Computed values

formula; symmetry; case; functional; remark; heat of solution of Ta from bulk tantalum [eV]
molybdenum disilicide; I4/mmm, no. 139; tantalum at an interstitial site (Ta_i); RPBE on r²SCAN geometries; "not checked against measurements; may not be converged with the cell's size; it pushes an atom of Mo off its site"; 7.00